HSE06 gives a neutral Al vacancy (site 1 of 2) in Sc4Al3N7 [C2/m] (42-atom cell) (remark: doubtful: the moment doesn't fit the electron count, so bands are partly filled on this k-mesh) a calculated largest E_g near the Fermi energy of 1.516 eV, a calculated HOMO-LUMO energy gap ΔE_HL of 0.000 eV, a total magnetic moment per cell of 2.008 Bohr magnetons and a largest on-site spin moment of 0.236 Bohr magnetons.